Simulation summary

1. ruthenium metal (Ru) [P6_3/mmc, #194], solute W on the (0001) surface, close-packed A step with fourfold microfacet, stepped (01-19) without reconstruction (A and B steps alternate, average terrace width 10.5 Å), substitutional W_Ru in the topmost layer at the terrace center, 8.1 Å of step per W: r2SCAN+rVV10 on rescaled PBEsol geometries atomic magnetic moment of tungsten 0.0 μB